Calculated properties

NaCa3AlAs2Se2 (No. 15), neutral Se vacancy (V_Se), Se-rich; r²SCAN+rVV10; formation energy: 5.21 eV
Sc2Ti6WN9 (No. 160), neutral N vacancy (V_N), N-rich; DFT (r2SCAN); formation energy: 1.01 eV
K3Bi7O9Se3 (P63), neutral Bi vacancy, Bi-rich; DFT (r2SCAN); formation energy: 2.21 eV
Ca2Mn2N3 (C2/m), neutral N vacancy, N-rich; DFT (r2SCAN); formation energy: 2.13 eV
Pb10Ir6O27 (No. 160), neutral O vacancy (V_O), O-rich; DFT (r2SCAN); formation energy: 0.34 eV
Cd2InAsTe2 (Pmn21), neutral Cd vacancy, Cd-rich; r²SCAN+rVV10; formation energy: 2.33 eV
LiCoV4O8 (No. 216), neutral O vacancy (Vac_O), O-rich; DFT (r2SCAN); formation energy: 5.39 eV
andradite (Ca3Fe2Si3O12), neutral O vacancy (V_O), O-rich; r²SCAN+U; formation energy: 5.23 eV
Er2RhSi3 (No. 70), neutral Er vacancy (V_Er), Er-rich; r²SCAN+rVV10; formation energy: 4.96 eV
KLa2AlSe5 (No. 140), neutral Se vacancy (V_Se), Se-rich; DFT (r2SCAN); formation energy: 2.87 eV
PbSc4Hf2O12 (No. 1), neutral O vacancy (V_O), O-rich; DFT (r2SCAN); formation energy: 2.02 eV
Li5SbTe (No. 123), neutral Te vacancy (V_Te), Te-rich; r²SCAN+rVV10; formation energy: 4.00 eV
TlYW2O8 (No. 82), neutral Tl vacancy (V_Tl), Tl-rich; DFT (r2SCAN); formation energy: 1.43 eV
Nb4ZnC2 (P63/mmc), neutral C vacancy, C-rich; DFT (r2SCAN); formation energy: 3.23 eV
Si2AsH4 (No. 148), neutral Si vacancy (V_Si), Si-rich; r²SCANh; formation energy: 0.19 eV
La5Au2Bi (No. 140), neutral Bi vacancy (V_Bi), Bi-rich; r²SCAN+rVV10; formation energy: 3.29 eV
SrGeTeO6 (No. 149), neutral O vacancy (V_O), O-rich; DFT (r2SCAN); formation energy: 3.09 eV
Mn7Ni8Al5 (No. 123), neutral Mn vacancy (V_Mn), Mn-rich; DFT (r2SCAN); formation energy: 1.37 eV
SnIrO4 (Cmmm), neutral O vacancy, O-rich; DFT (r2SCAN); formation energy: 3.61 eV
KWO3 (No. 194), neutral O vacancy (V_O), O-rich; DFT (r2SCAN); formation energy: 5.20 eV
Sr2CaPtSbTe2 (No. 194), neutral Ca vacancy (V_Ca), Ca-rich; DFT (r2SCAN); formation energy: 5.45 eV
Y2AlN3 (No. 62), neutral N vacancy (V_N), N-rich; DFT (r2SCAN); formation energy: 2.87 eV
Cu2C3S3 (No. 2), neutral S vacancy (V_S), S-rich; DFT (r2SCAN); formation energy: 2.63 eV
Sc3IrIn5 (No. 189), neutral In vacancy (V_In), In-rich; DFT (r2SCAN); formation energy: 1.51 eV
NaBeN (No. 129), neutral N vacancy (V_N), N-rich; DFT (r2SCAN); formation energy: 4.11 eV
Zr4In2N (No. 141), neutral N vacancy (V_N), N-rich; DFT (r2SCAN); formation energy: 4.20 eV
Sr4Mg2Sb2S3 (No. 164), neutral S vacancy (V_S), S-rich; r²SCAN+rVV10; formation energy: 5.33 eV
KNaZn2H2Te2 (No. 11), neutral Zn vacancy (V_Zn), Zn-rich; r²SCAN+rVV10; formation energy: 2.09 eV
MgTiO3 (No. 73), neutral O vacancy (V_O), O-rich; DFT (r2SCAN); formation energy: 5.64 eV
ScTi3N4 (No. 65), neutral N vacancy (V_N), N-rich; DFT (r2SCAN); formation energy: 3.21 eV
Ba3V6O17(O2) (No. 1), neutral vanadium vacancy (Vac_V), V-rich; DFT (r2SCAN); formation energy: 8.77 eV
Ba3Fe2O7 (No. 139), neutral O vacancy (V_O), O-rich; r²SCAN+U; formation energy: 0.42 eV